Simulation summary

1. short-circuited SrIrO3/BaTiO3/SrIrO3 (001) capacitor with a tetragonal P4mm film and IrO2-terminated electrodes, 17 cation planes thick, ending in BaO, cubic perovskite SrIrO3 strained to fit the film, abrupt single-domain model, at the interface that the polarization points away from: r2SCAN+rVV10 (remark: not checked against measurements) distance between the film's outermost cation plane and the first electrode plane 2.12 Å, vertical buckling in the electrode's terminating layer at the interface 0.20 Å, electrode Bader charge (half nearest the interface) -1.13 e/nm², mean Bader charge on the outermost oxygen atoms of the film -1.18 e, maximum protrusion of film oxygen beyond the film's outermost cations -0.01 Å
2. elementary step RhCl(PF3)2* → Rh(PF3)2* + Cl* on H-covered Rh(111) with 5.1 preadsorbed H atoms per nm², 1.57 nm² cell: rev-vdW-DF2 TS Rh···Cl distance (bond cleavage) 3.00 Å, TS imaginary mode frequency with a frozen slab (absolute value) 6 cm^-1, transition-state net Bader charge of the adsorbate -0.34 e, zero-point energy contribution to the forward activation barrier 0.00 eV
3. Si-terminated C54-TiSi2(111) with one Ti atom 4.7 Å below the surface replaced by Pt, axes a < b < c: BEEF-vdW on rescaled rev-vdW-DF2 geometries (remark: the same calculation in rev-vdW-DF2 missed its lab check on pure metals; the clean surface is partly reconstructed) substitutional energy of Pt at the Ti site (μ_Pt and μ_Ti from the pure solids) 1.46 eV
4. surface reaction cyclo[CH(SiI)CHCHCHCH]* → cyclo[CH(Si)CHCHCHCH]* + I* over the Si-terminated (111) plane of NiSi2: r2SCAN+rVV10//rev-vdW-DF2 (remark: the same calculation in rev-vdW-DF2 missed its lab check) intrinsic activation energy of the surface step, from the adsorbed reactant 0.20 eV
5. AlPt (space group P213, no. 198), carbon at an interstitial site: PBEsol + defect scattering theory (remark: not checked against measurements; only the initial slope, as a whole at.% may add far less; may not be converged with the cell's size) residual resistivity per atomic percent in the dilute limit 144 μΩ cm per at.%
6. bare Ru(0001), H2 adsorbed on a full inhibitor layer of ethanol (bound by EtOH → C2H5O* + ½ H2; 5.7 per nm²), 1.57 nm² cell, gas at 10 Pa: transition-state theory on optB88-vdW//r2SCAN+rVV10 (remark: r2SCAN+rVV10 missed its lab check on layers' densities and losses; includes a rearrangement of the surface; the adsorbed molecule has a nearly broken bond) log10 of the equilibrium site occupancy (fraction of sites) by the intact molecule at 250 °C, neglecting reactions -9.9
7. Cl2* on rutile TiO2(110) chlorinated with 2.6 on-top and 2.6 bridging Cl per nm², coverage 0.87 per nm², intact: RPBE-D3//r2SCAN+rVV10 (remark: not checked against measurements; depends on the slab's thickness) energy of adsorption, negative when adsorption is favorable -0.48 eV
8. amorphous HfO2 surface with an OH density of 6.7 nm⁻², HfCl4 adsorbed on a full inhibitor layer of hexanethiol (bound by HexSH + OH* → C6H13S* + H2O; 4.2 per nm²), 1.19 nm² cell, gas at 10 Pa: transition-state theory on rev-vdW-DF2//r2SCAN+rVV10 (remark: not checked against measurements; one patch of a glass that a learned potential made; the adsorbed precursor has a lower state, perhaps behind a barrier; with estimated vibrations) log10 of the equilibrium site occupancy (fraction of sites) by the intact molecule at 250 °C, neglecting reactions -10.4
9. dissociative electron attachment to gas-phase CF3OO forming O2⁻ and CF3, parent molecule: trifluoromethylperoxyl radical: ωB97M-V//ωB97X-D3(BJ) (remark: not checked against measurements) thermochemical threshold E_th(0 K) 1.33 eV
10. wurtzite GaN (space group P63mc, no. 186), substitutional tungsten impurity at the gallium site, net spin 1 μB at charge +2 and 2 μB at charge +1: r2SCAN (remark: such barriers missed their lab check, and real ones can be far lower) classical electron trapping barrier from configuration-coordinate potential energy curves, defect charge +2 before capture 0.07 eV, Marcus barrier height for electron trapping at the defect with charge +2 0.06 eV, E_b (Marcus), hole capture, q = +1 0.31 eV
11. 6-cation-layer free-standing (001) slab of C2/m θ-Al2O3, indexed on a 11.8 × 2.9 × 5.6 Å cell, 2×1 cell, with 1 × (O replaced by 2 F) on each face per 34 Å² cell: one-shot HSE06 on r2SCAN+rVV10 orbitals and geometries (remark: this method missed its lab check; the k-mesh can miss a band edge) ionization energy from the bulk VBM averaged over both surfaces 9.43 eV
12. the reaction SiClCH3* → CH3* + SiCl* on Co(0001): harmonic transition-state theory on r2SCAN+rVV10//rev-vdW-DF2 (remark: the same calculation in rev-vdW-DF2 missed its lab check on barriers) log10(k_f/s⁻¹) at 200 °C 1.9, log10(k_f/s⁻¹) at 300 °C 3.7, log10(k_f/s⁻¹) at 400 °C 5.0, log10 k_b (s⁻¹ per site, unit coverages) at 300 °C 6.0
13. the reaction Al(C2H5)(Cp)* → Al(Cp)* + C2H5* on Al/Co-terminated CoAl(110): r2SCAN+rVV10//rev-vdW-DF2 (remark: the same calculation in rev-vdW-DF2 missed its lab check; the slab's lower magnetic state isn't used) intrinsic activation energy of the surface step, from the adsorbed reactant 1.07 eV
14. Si2W (space group I4/mmm, no. 139), tin at an interstitial site: optB86b-vdW on r2SCAN geometries (remark: not checked against measurements; may not be converged with the cell's size; a lower, disordered structure isn't counted; it pushes an atom of Si off its site) E_sol(Sn) vs. bulk Sn 8.25 eV
15. c-Si, defect pair of hydrogen at an interstitial site and selenium on a lattice site, charge 0, C3v symmetry, local vibrational mode: the highest of 2, mainly a stretch of Si-H: PBEsol at r2SCAN's lattice harmonic frequency calculated in the 64-atom host supercell with one k-point 1764 cm^-1
16. amorphous In-Ga-Zn-O (In:Ga:Zn = 1:1:2), O atom (bonded to 1 In, 1 Ga and 1 Zn; 2.82 Å from the defect) at an O vacancy holding two H (charge 0; as two H on metals; the missing O was bonded to 2 In and 2 Zn; nearest metals Zn at 1.8 Å, In at 2.2 Å, In at 2.4 Å, Zn at 3.0 Å and Ga at 3.4 Å): LAK on r2SCAN geometries (remark: such values missed their lab check; a learned potential made the glass) ¹⁷O quadrupole coupling constant (C_Q) 2.82 MHz